First-principles data

H added to a Ga vacancy near the interface of amorphous HfO2 on amorphous InGaZnO4, 1.0 Å into the amorphous InGaZnO4 from interface 1; r²SCAN (remark: one site in one model; its depth differs with its charge; this method missed its lab check); O-H bond length (charge state +1): 0.990 Å; harmonic O-H stretch wavenumber (charge state +1): 3210 cm-1; anharmonic O-H stretch wavenumber (charge state +1): 2869 cm-1; harmonic O-D stretch wavenumber (charge state +1): 2337 cm-1; anharmonic O-D stretch wavenumber (charge state +1): 2159 cm-1
near-interfacial V_O defect with one H atom added, a-ZrO2 on a-Al2O3, 0.6 Å into the amorphous ZrO2 from interface 1; r²SCAN (remark: one site in one model; the passivant doesn't stay bonded at the defect; its depth differs with its charge; this method missed its lab check); O-H bond length (charge state +3): 0.971 Å; harmonic O-H stretch wavenumber (charge state +3): 3653 cm-1; anharmonic O-H stretch wavenumber (charge state +3): 3474 cm-1; harmonic O-D stretch wavenumber (charge state +3): 2659 cm-1; anharmonic O-D stretch wavenumber (charge state +3): 2564 cm-1
an O vacancy with added H near the interface of orthorhombic HfO2(100) on amorphous SiO2, 0.3 Å into the orthorhombic HfO2 from interface 1; r²SCAN (remark: one site in one model; the passivant doesn't stay bonded at the defect; its depth differs with its charge; this method missed its lab check); O-H bond length (charge state +3): 0.969 Å; harmonic O-H stretch wavenumber (charge state +3): 3686 cm-1; anharmonic O-H stretch wavenumber (charge state +3): 3499 cm-1; harmonic O-D stretch wavenumber (charge state +3): 2684 cm-1; anharmonic O-D stretch wavenumber (charge state +3): 2584 cm-1
B on Si's site with added H near the interface of HfO2 on Si(001), 3.1 Å into the Si from interface 1, the upper (001) face of Si against HfO2; r²SCAN (remark: one site in one model; the passivant doesn't stay bonded at the defect; its depth differs with its charge; this method missed its lab check); O-H bond length (charge state 0): 0.978 Å; harmonic O-H stretch wavenumber (charge state 0): 3476 cm-1; anharmonic O-H stretch wavenumber (charge state 0): 3213 cm-1; harmonic O-D stretch wavenumber (charge state 0): 2531 cm-1; anharmonic O-D stretch wavenumber (charge state 0): 2392 cm-1
V_O carrying 2 extra H atoms near the SiO2 interface with the polar faces of GaN, 0.7 Å into the amorphous SiO2 from interface 1, the Ga face, (0001), of GaN against SiO2; r²SCAN (remark: one site in one model; this method missed its lab check); O-H bond length (charge state +2): 0.977 Å; harmonic O-H stretch wavenumber (charge state +2): 3514 cm-1; anharmonic O-H stretch wavenumber (charge state +2): 3289 cm-1; harmonic O-D stretch wavenumber (charge state +2): 2558 cm-1; anharmonic O-D stretch wavenumber (charge state +2): 2439 cm-1
As vacancy with extra H near the Ga-terminated GaAs(001)/Al2O3 interface, 1.7 Å into the GaAs from interface 1, the upper cation-terminated (001) face of GaAs against Al2O3; r²SCAN (remark: one site in one model; the passivant doesn't stay bonded at the defect; its depth differs with its charge; this method missed its lab check); O-H bond length (charge state 0): 1.010 Å; harmonic O-H stretch wavenumber (charge state 0): 2839 cm-1; harmonic O-D stretch wavenumber (charge state 0): 2067 cm-1; anharmonic O-D stretch wavenumber (charge state 0): 1806 cm-1
an O vacancy with added H and F near the interface of amorphous SiO2 on amorphous InGaZnO4, 1.2 Å into the amorphous InGaZnO4 from interface 2; r²SCAN (remark: one site in one model; this method missed its lab check); O-H bond length (charge state +2): 0.971 Å; harmonic O-H stretch wavenumber (charge state +2): 3649 cm-1; anharmonic O-H stretch wavenumber (charge state +2): 3463 cm-1; harmonic O-D stretch wavenumber (charge state +2): 2656 cm-1; anharmonic O-D stretch wavenumber (charge state +2): 2557 cm-1